Formula	Symmetry	System	Functional	Remark	Calculated VBM–CBM gap [eV]	expt.
Sn2GeSiO8	Pm	+1.5% biaxial strain in the (001) plane, other dimensions held	HSE06@PBE	-	2.96	-
Sb$_{3}$AsSe$_{3}$	R3m, rhombohedral	-	GW (G0W0@PBE)	-	1.32	-
t-tellurium	-	[1-100], [11-20] shear strain component = +0.75%	LDA	doubtful: so small a gap may close between the k-points	0.03	unstrained Te (P3121): band gap = 0.34 eV (crystalline Te)
B3 aluminium phosphide	-	-	GW (G0W0@PBE)	-	2.41	band gap = 2.5 eV (sphalerite, 298 K)
CaMgAsI	Pmm2, orthorhombic	-	PBE	-	1.07	-
W2MoVS8	Pmm2	+1.5% biaxial strain in the (010) plane	r2SCAN	-	0.00	-
YSc2InN4	P2/m	+2.25% biaxial strain in the (001) plane	PBE	-	0.74	-
γ-magnesium dihydride	Pbcn, orthorhombic	input symmetry: Pca21, No. 29	r2SCAN	-	4.29	-
HfZr2N3	C2/m	-	AM05	-	0.00	-
sodium cadmium carbide NaCdC$_{12}$	P6/mmm, hexagonal	-	PBE	doubtful: it relaxed to a cell whose proportions differ from the given one's by over 8%	0.00	-
ordered Mg$_{0.5}$Zn$_{0.5}$O	P3m1, trigonal	biaxially strained by +1.6% in the (0001) plane, cell otherwise fixed	PBEsol	-	1.45	Mg0.5Zn0.5O (alloy): band gap = 4.5 eV (film, metastable solid solution)
scandium cadmium indium oxide ScCdInO$_{4}$	R3m, rhombohedral	-	r²SCAN0	-	3.69	-